DFT results

formula	symmetry	system	method	calculated minimum direct energy gap [eV]
Sn₃Pb₅O₁₂	P1, triclinic	+1% biaxial strain parallel to (001)	r2SCAN+SOC	1.146
ZnCd₃SeTe₃	R3m, rhombohedral	-	DFT (PBEsol)	0.147